BF$_{6}$P(111) surface in No. 19 / r²SCAN+rVV10 / surface energy: 0.10 J/m²
NbOCl2 in C2 / G₀W₀@r²SCAN (with r²SCAN's spin-orbit coupling added) / theoretical least direct gap by G0W0 with spin-orbit coupling: 2.37 eV / theoretical excess of the least direct gap over the band gap by G0W0 with spin-orbit coupling: 0.07 eV
Er4Al in I4/mmm / Meep, on r²SCAN / wire-grid extinction ratio at 193 nm: 10.5 dB / wire-grid transmittance at 193 nm: 23 %
As$_{2}$GaIn in No. 122, temperature: 300 / Boltzmann equation in PET-MAD, on a structure that the potential relaxed and DFT didn't / share of the lattice thermal conductivity that is tunnelling between modes at 300 K by the Boltzmann equation in a learned potential: 1.08 % / share of the heat-carrying phonons' scattering that is by four-phonon collisions at 300 K by the Boltzmann equation in a learned potential: 9.3 % / free path beyond which half of the heat is carried at 300 K by the Boltzmann equation in a learned potential: 231.2 nm / lattice thermal conductivity along a at 300 K by the Boltzmann equation in a learned potential: 16.28 W/(m K) / lattice thermal conductivity along b at 300 K by the Boltzmann equation in a learned potential: 16.28 W/(m K) / lattice thermal conductivity along c at 300 K by the Boltzmann equation in a learned potential: 14.79 W/(m K) [measured: In0.5Ga0.5As (alloy, F-43m): thermal conductivity = 0.05 W/(cm K) (polycrystal, lattice part, minimum of the alloy series)]